V_O defect in the interface region of a-Al2O3 on a-In3GaZn2O8, 1.2 Å into the amorphous Al2O3 from interface 1, at a site bonded to 3 Al | HSE06 (remark: one site in one model; one charge is only metastable; not converged with the cell's size; a lower structure may be missing; this method missed its lab check; includes rebonding) | vertical charge transition level above the VBM of amorphous In3GaZn2O8 (charge +1 → +2) 1.15 eV | relaxation energy after the vertical transition from charge +1 to +2 4.33 eV | mass-weighted displacement ΔQ between charge states +2 and +1 20.7 amu^½ Å